Computed values

With HSE06@PBE, we obtain for a (110)-oriented surface of zinc-blende Si0.5Ge0.5 (9.8 Å film with H-terminated surfaces) an electron affinity of 3.15 eV. Calculations on a slab model of the (100) surface of hafnium oxide (thickness: approx. 8 Å) with r²SCAN yield an electron affinity of 2.94 eV. Calculations on a (100)-oriented surface of Sr2HfTiO6 (I4/m, No. 87) (thickness t = 5.6 Å) with PBE+U yield an electron affinity of 1.10 eV. With LDA, we obtain for the (010) surface of AlB2N3 (Cm) (6.6 Å film) an electron affinity of 2.94 eV.